First-principles data

1. MnPd<sub>9</sub>In<sub>2</sub> (P4/mmm): DFT (r2SCAN) Fermi-level density of states 0.66 per eV per atom